First-principles data

Formula & Symmetry & System & Theory & Remark & Result \\
\hline
(100)-oriented Zn₄Cu₄Hf surface & I4/mmm, No. 139 & 12.6 Å film & vdW-DF2 & - & calculated band gap 0.00 eV \\
NiRu₃Y₄ & - & slab cut parallel to the (100) plane, about 7 Å thick ({110} on the underlying cubic axes), with Co for the outermost Ni & PBEsol & - & spin polarisation near the Fermi level -28.05 %; maximum local spin moment 1.030 Bohr magnetons \\
Au₂CaSi₂ & Fmmm, No. 69 & - & PBEsol & - & calculated band gap 0.00 eV \\
TiCsSeS₂ & P1̄, No. 2 & - & HSE06 & - & mean atomic volume 32.1 Å^3/atom \\
FeLaBa₂O₆ & Fm3̄m, No. 225 & - & PBEsol & not the ground state & formation energy per atom -2.52 eV/atom \\
Ga₆InAlTe₆S₂ & Cm, No. 8 & - & r2SCAN+D3(BJ) & - & mean atomic volume 28.7 Å^3/atom \\
(100)-oriented Ga₅NAs₄ surface & Imm2, No. 44 & 5.8 Å film & HSE06 & - & ionization potential (IP) 5.53 eV \\
Sr2AgAuO4 & C2/m & neutral Ag-on-Sr antisite, 24-atom cell & MS0 & doubtful & net spin magnetisation per cell 1 Bohr magnetons \\